| Crystal | Case | Functional | Remark | Result |
|---|---|---|---|---|
| hydrogenated a-SiCN containing 21 atom % H (Si$_{46}$N$_{32}$C$_{26}$H$_{28}$ supercell) | reaction Si-H + HBr → Si-Br + H2 of one molecule with one Si-H bond, mean over 3 typical bonds | r2SCAN on r2SCAN+rVV10 geometries | barely checked against measurements; the glass is a bond-switching model; this glass's gap and easiest reactions may be those of defects; probably about 0.2 eV too low, to judge by coupled cluster on molecules; many such bonds gave no path | TS energy (relative to the isolated molecule and bare glass) 1.66 eV; reaction barrier measured from the molecule's most stable state beside the bond 0.66 eV |
| α-cristobalite SiO2(101) with 4.9 single silanols per nm² | reaction O-H* + Cr(acac)3 → O-Cr(acac)2* + Hacac (first ligand exchange), 1.63 nm² cell | ωB97M-V//r2SCAN+rVV10 | r2SCAN+rVV10 missed its lab check on barriers; a structure isn't fully relaxed; the saddle may be that of another motion | apparent barrier referenced to separated reactants -0.26 eV |
| amorphous HfSiO$_{4}$ network | reaction Si-O + CH3OH → Si-OCH3 + H-O of one molecule with one Si-O bond, lowest found in a search over such bonds | rev-vdW-DF2 on r2SCAN+rVV10 geometries | barely checked against measurements; a learned potential made the glass; probably about 0.2 eV too low, to judge by coupled cluster on molecules; the search is unsure in glasses with a metal; the molecule may have easier ways to react; the attacked bond doesn't fully break | TS energy (relative to the isolated molecule and bare glass) 0.44 eV |